DFT results

compound & space group & functional & result \\
\hline
Ca2SiN2 & Cmce & DFT-r2SCAN & ΔEf -1.19 eV atom⁻¹ \\
RuMgTeO6 & P42nm & DFT-r2SCAN & second-order elastic constant C11 261 GPa; second-order elastic constant C12 168 GPa; second-order elastic constant C13 128 GPa; second-order elastic constant C33 416 GPa; second-order elastic constant C44 113 GPa; second-order elastic constant C66 200 GPa \\
Mg2NbPd9 & P4/mmm & DFT-r2SCAN & spectral width of the indefinite-permittivity range 0.00 eV; average imaginary part of the interband relative permittivity (800–2500 nm) 34 \\
NbHfLaN3 & P21/m & DFT-r2SCAN & reflectivity for light of wavelength 450 nm 37 %; reflectivity for light of wavelength 550 nm 34 %; reflectivity for light of wavelength 633 nm 36 %; reflectivity for light of wavelength 650 nm 37 % \\